Computed values

* monoclinic LuBi2Pa3O12 in #12: HSE06 density 10.27 g/cm³, energy above competing phases 6 meV/atom
* trigonal GaSnTaS5 in #156: r2SCAN+rVV10 density 5.33 g/cm³, cohesive energy 4.56 eV/atom, states at Fermi level 0.147 per eV per atom
* tetragonal SrCu3O4 in #123: r2SCAN+U magnetic moment 0.00 μB per atom
* monoclinic LaMo2O6 in #12: r2SCAN+U formation energy -2.56 eV per atom
* orthorhombic Si3PCl in #31: AFQMC on cohesion (with the RPA's size correction) cohesive energy by AFQMC 4.23 eV per atom, share of the cohesive energy that comes from correlation 40 %
* trigonal bismuth niobate in #152: r2SCAN density 4.92 g/cm³, energy above competing phases 156 meV/atom, cohesive energy 5.49 eV/atom; vs measured: BiNbO4 (phase not stated): density 7.297 g/cm³ (from XRD lattice parameters)
* CaY2O4 in I-42d: r2SCAN computed band gap 5.01 eV
* tetragonal Ti2B in #140: r2SCAN bulk modulus 166 GPa
* tetragonal ZnGa2GeAs4 in #121: r2SCAN shear modulus 46 GPa, Young's modulus 113 GPa
* triclinic NiSe4 in #1: r2SCAN+rVV10 magnetic moment 0.00 μB per atom
* cubic Nb8Fe7CoSb8 in #216: r2SCAN density 8.65 g/cm³, energy above competing phases 22 meV/atom, cohesive energy 4.80 eV/atom, states at Fermi level 0.37 per eV per atom
* tetragonal Y2Cu2O5 in #141: r2SCAN+U shear modulus 48 GPa, Young's modulus 130 GPa